HSE06 hybrid DFT run on m-hafnium oxide, Ag_i, with the pure elements as reservoirs (remark: a lower state may be missing; not checked against measurements) finished: ΔEf(q = +2) with the Fermi energy at the VBM = 0.20 eV
r2SCAN+rVV10 with HSE06 band edges + a hydrogenic model with r2SCAN's band mass run on α-bismuth selenide, Si_i, in the growth that favours it most, with chemical potentials relative to the elements of -0.19 eV for Si (remark: a lower state may be missing; not checked against measurements) finished: ΔEf(q = +1) with the Fermi energy at the VBM = 0.61 eV, ΔEf(q = 0) with the Fermi energy at the VBM = 1.42 eV